According to DFT (r2SCAN), F bound to a monovacancy in Nb (Im-3m) (vacancies in equilibrium, under 1 bar each of HF and H2, if no compound forms) (remark: not checked against measurements) has a base-10 logarithm of the solid solubility of fluorine at 100 °C in atoms per matrix atom of -25.7, a base-10 logarithm of the solid solubility of fluorine at 400 °C in atoms per matrix atom of -15.8 and a base-10 logarithm of the solid solubility of fluorine at 800 °C in atoms per matrix atom of -11.1.
At the DFT (r2SCAN) level, the fluorine interstitial in RuTi (Pm-3m) (under 1 bar each of HF and H2, if no compound forms) (remark: not checked against measurements) shows a base-10 logarithm of the solid solubility of fluorine at 100 °C in atoms per matrix atom of -49.7, a base-10 logarithm of the solid solubility of fluorine at 400 °C in atoms per matrix atom of -29.3 and a base-10 logarithm of the solid solubility of fluorine at 800 °C in atoms per matrix atom of -19.8.
According to RPBE on rescaled r2SCAN geometries, interstitial F in Au (Fm-3m) (under 1 bar of F2, if no compound forms) (remark: not checked against measurements) has a base-10 logarithm of the solid solubility of fluorine at 100 °C in atoms per matrix atom of -6.7, a base-10 logarithm of the solid solubility of fluorine at 400 °C in atoms per matrix atom of -5.4 and a base-10 logarithm of the solid solubility of fluorine at 800 °C in atoms per matrix atom of -4.7.
At the PBEsol on rescaled r2SCAN geometries level, interstitial F in Ni2Al3 (P-3m1) (under 1 bar each of HF and H2, if no compound forms) (remark: not checked against measurements) shows a base-10 logarithm of the solid solubility of fluorine at 100 °C in atoms per matrix atom of -9.1, a base-10 logarithm of the solid solubility of fluorine at 400 °C in atoms per matrix atom of -6.9 and a base-10 logarithm of the solid solubility of fluorine at 800 °C in atoms per matrix atom of -5.8.